Calculations on InGaSSe in R3m with PBE+D3(BJ) yield a hole mass (harmonic mean over directions) of 0.281 m_e.